Computed values

Task: estimate the r²SCAN result for a Ga atom (bonded to 4 O; 3.26 Å from the defect) at interstitial H (charge +1; as a hydroxyl; nearest metals In at 2.3 Å, Zn at 2.4 Å, Zn at 2.4 Å, Ga at 2.7 Å and In at 2.8 Å) in a-InGaZnO₄ model prepared by cooling at 3 K/ps (remark: not checked against measurements; a learned potential made the glass; includes a lasting rearrangement of the glass; without the cell's charged background, about 0.2 eV higher per unit of positive charge; with the core hole its sign may differ).
Answer: Ga 1s binding energy shift without final-state effects, relative to the Ga average in the defect-free film 0.03 eV and defect-induced initial-state shift in the Ga 1s binding energy of the same atom 0.06 eV